At the HSE06 on r2SCAN geometries level, an O vacancy holding one H (charge 0; as H on metal; the missing O was bonded to 3 Ga; nearest metals Ga at 1.2 Å, Ga at 1.8 Å, Ga at 2.5 Å, Ga at 3.1 Å and Ga at 3.2 Å) in am-Ga2O3 (remark: not checked against measurements; a learned potential made the glass; this form is never the stable one in HSE06) shows an RMS field spread σ_B of the whole In, Ga and H EPR hyperfine pattern about its center of gravity of 94.7 mT, a root-mean-square width of the entire electron spin resonance spectrum arising from indium, gallium and hydrogen hyperfine interactions (neglecting the nucleus that broadens it most) of 16.8 mT and a fractional spin participation ratio in a supercell of approximately 180 atoms of 0.032. At the DFT-r2SCAN level, an O vacancy (charge +1; the missing O was bonded to 1 Ga and 2 Zn; nearest metals Ga at 1.6 Å, Zn at 1.7 Å, Zn at 2.6 Å, Ga at 3.0 Å and Zn at 3.7 Å) in amorphous mixed oxide of indium, gallium and zinc in the atomic proportions 1:3:6 (remark: not checked against measurements; a learned potential made the glass; this form is never the stable one in HSE06) shows an RMS field spread σ_B of the whole In, Ga and H EPR hyperfine pattern about its center of gravity of 36.0 mT, a root-mean-square width of the entire electron spin resonance spectrum arising from indium, gallium and hydrogen hyperfine interactions (neglecting the nucleus that broadens it most) of 0.7 mT and a fractional spin participation ratio in a supercell of approximately 150 atoms of 0.050.